Q: What does DD-RSH-CAM with spin-orbit coupling give for Bi3InS6 (P21/m)?
A: The theoretical Eg is 1.47 eV.

Q: What does DFT-r2SCAN give for B2 ScMg (Pm-3m)?
A: The crystallographic density Dx is 2.47 g/cm3, the energy relative to competing phases is -3 meV/atom, the crystal binding energy relative to isolated atoms is 2.91 eV per atom and the Fermi-level density of states is 1.01 per eV per atom.

Task: estimate the DFT-r2SCAN result for the (001) surface of FeC3O3S (P-1) (remark: on (001), next to S).
Answer: ΔE‡_diss from H2(g) (r²SCAN) 1.354 eV, dissociative chemisorption energy of H2 with fragments on neighbouring sites at the r²SCAN level -0.46 eV and transition-state (TS) energy for H2 splitting at the r2SCAN level 1.35 eV

Q: What does DFT-r2SCAN give for Er2Pd2Pt4B (P4/mmm)?
A: The crystallographic density Dx is 15.38 g/cm3, the energy relative to competing phases is 65 meV/atom and the Fermi-level density of states is 0.38 per eV per atom.